an α-In2Se3-type monolayer of GaInSeTe2 (Te-Ga-Se-In-Te from the bottom), the polar form is the one with its fourfold metal below, in the reversed form with its fourfold metal above, on the polar form's lattice by HSE06 on r²SCAN+rVV10 geometries (remark: not checked against measurements; the reversed form is unstable) → valence band maximum relative to the vacuum above (at 0.32 of the way from Γ to M) -5.278 eV, conduction band minimum relative to the vacuum above (at M) -3.877 eV
bilayer of PtSSe (S-Pt-Se from the bottom) on HfS2 in AbC BaC stacking, sites lettered from the bottom, anions in capitals, strained to a common lattice by optB86b-vdW (remark: not checked against measurements) → valence band maximum relative to the vacuum above -5.552 eV, conduction band minimum relative to the vacuum above -4.793 eV
an SnS-type monolayer of SnSiSeTe (Si and Te above, Sn and Se below), relaxed from a polar start by HSE06 on r²SCAN+rVV10 geometries (remark: not checked against measurements; another form is lower than the polar one) → valence band maximum relative to the vacuum above (at 0.80 of the way from Γ to X) -4.526 eV, conduction band minimum relative to the vacuum above (at 0.11 of the way from Y to S) -3.730 eV
bilayer of WSiGeN4 (N-Ge-N-W-N-Si-N from the bottom) on WSi2N4 in AbBcBbA BcCaCcB stacking, sites lettered from the bottom, anions in capitals, strained to a common lattice by r²SCAN+rVV10 (remark: not checked against measurements) → valence band maximum relative to the vacuum above (at Γ) -4.444 eV, share of the valence band maximum on layer 1 from the bottom 99 %, share of the valence band maximum on layer 2 from the bottom 1 %, conduction band minimum relative to the vacuum above (at K) -3.102 eV, share of the conduction band minimum on layer 1 from the bottom 0.00 %, share of the conduction band minimum on layer 2 from the bottom 100 %
a bilayer of SnSSe (S-Sn-Se from the bottom) on ZrSe2 in AbC BaC stacking, sites lettered from the bottom, anions in capitals, strained to a common lattice by rev-vdW-DF2 with spin-orbit coupling (remark: not checked against measurements; rough, as the gap is nearly or fully closed) → valence band maximum relative to the vacuum above (at Γ) -5.406 eV, share of the valence band maximum on layer 1 from the bottom 100 %, share of the valence band maximum on layer 2 from the bottom 0.00 %, conduction band minimum relative to the vacuum above (at M) -5.361 eV, share of the conduction band minimum on layer 1 from the bottom 33 %, share of the conduction band minimum on layer 2 from the bottom 67 %
bilayer of HfSSe (Se-Hf-S from the bottom) on ZrS2 in AbC AcB stacking, sites lettered from the bottom, anions in capitals, strained to a common lattice by rev-vdW-DF2 with spin-orbit coupling (remark: not checked against measurements) → valence band maximum relative to the vacuum above (at Γ) -5.746 eV, share of the valence band maximum on layer 1 from the bottom 0.00 %, share of the valence band maximum on layer 2 from the bottom 100 %, conduction band minimum relative to the vacuum above (at M) -5.389 eV, share of the conduction band minimum on layer 1 from the bottom 99 %, share of the conduction band minimum on layer 2 from the bottom 1 %
bilayer of PtSSe (S-Pt-Se from the bottom) on SnS2 in AbC BaC stacking, sites lettered from the bottom, anions in capitals, strained to a common lattice by DFT-LDA (remark: not checked against measurements) → valence band maximum relative to the vacuum above -5.475 eV, conduction band minimum relative to the vacuum above -5.048 eV
bilayer of α-In2Se3-type In2Te3 (fourfold side down) on α-In2Se3-type In2Te3 (fourfold side up) in AcBbA BaAcB stacking, sites lettered from the bottom, anions in capitals by DFT-LDA (remark: not checked against measurements) → valence band maximum relative to the vacuum above -5.613 eV, conduction band minimum relative to the vacuum above -5.186 eV
a parallel bilayer of Bi2Te3 in AbCaB AbCaB stacking, sites lettered from the bottom, anions in capitals by DFT-LDA (remark: not checked against measurements) → valence band maximum relative to the vacuum above -5.196 eV, conduction band minimum relative to the vacuum above -4.600 eV
2L InTe with GaSe-type layers in antiparallel orientation and AbbA BaaB registry, sites lettered from the bottom, anions in capitals by rev-vdW-DF2 with spin-orbit coupling (remark: not checked against measurements) → valence band maximum relative to the vacuum above (at 0.14 of the way from Γ to M) -5.159 eV, share of the valence band maximum on layer 1 from the bottom 50 %, share of the valence band maximum on layer 2 from the bottom 50 %, conduction band minimum relative to the vacuum above (at M) -4.340 eV, share of the conduction band minimum on layer 1 from the bottom 50 %, share of the conduction band minimum on layer 2 from the bottom 50 %
monolayer SnSe2 on a polar monolayer of α-In2Se3-type In2Te3, 2×2 on √3×√3 cells, rotated by 30°, the polar layer strained to fit, the polar layer's dipole towards SnSe2, which lies on its fourfold side by r²SCAN+rVV10 (remark: not checked against measurements; rough, as the gap is nearly or fully closed) → valence band maximum relative to the vacuum above (at 0.50 of the way from Γ to K in the supercell's folded zone) -5.294 eV, share of the valence band maximum on layer 1 from the bottom 100 %, share of the valence band maximum on layer 2 from the bottom 0.00 %, conduction band minimum relative to the vacuum above (at Γ in the supercell's folded zone) -5.296 eV, share of the conduction band minimum on layer 1 from the bottom 1 %, share of the conduction band minimum on layer 2 from the bottom 99 %
a bilayer of SnSSe (S-Sn-Se from the bottom) on SnSe2 in AbC BcA stacking, sites lettered from the bottom, anions in capitals, strained to a common lattice by HSE06 on r²SCAN+rVV10 geometries (remark: not checked against measurements) → valence band maximum relative to the vacuum above (at 0.24 of the way from Γ to M) -6.143 eV, share of the valence band maximum on layer 1 from the bottom 100 %, share of the valence band maximum on layer 2 from the bottom 0.00 %, conduction band minimum relative to the vacuum above (at M) -5.053 eV, share of the conduction band minimum on layer 1 from the bottom 25 %, share of the conduction band minimum on layer 2 from the bottom 75 %
a bilayer of ZrSSe (S-Zr-Se from the bottom) on HfSe2 in AbC BcA stacking, sites lettered from the bottom, anions in capitals, strained to a common lattice by rev-vdW-DF2 (remark: not checked against measurements) → valence band maximum relative to the vacuum above -5.730 eV, conduction band minimum relative to the vacuum above -5.457 eV
bilayer of one GaSe-type InS layer on one polar α-In2Se3-type In2S3 layer, 1×1 on 1×1 cells, the polar layer strained to fit, the polar layer's dipole away from GaSe-type InS, which lies on its sixfold side by rev-vdW-DF2 (remark: not checked against measurements) → valence band maximum relative to the vacuum above -6.444 eV, conduction band minimum relative to the vacuum above -5.880 eV
monolayer NbOBr2 (NbOI2 type), at -1% biaxial strain, relaxed from a polar start by DFT (PBEsol) (remark: not checked against measurements) → valence band maximum relative to the vacuum above -5.682 eV, conduction band minimum relative to the vacuum above -4.917 eV
bilayer of GaSe-type In2SeTe (Se-In-In-Te from the bottom) in AbbA CbbC stacking, sites lettered from the bottom, anions in capitals by r²SCAN+rVV10 (remark: not checked against measurements) → valence band maximum relative to the vacuum above (at 0.15 of the way from Γ to K) -5.335 eV, share of the valence band maximum on layer 1 from the bottom 60 %, share of the valence band maximum on layer 2 from the bottom 40 %, conduction band minimum relative to the vacuum above (at Γ) -4.139 eV, share of the conduction band minimum on layer 1 from the bottom 33 %, share of the conduction band minimum on layer 2 from the bottom 67 %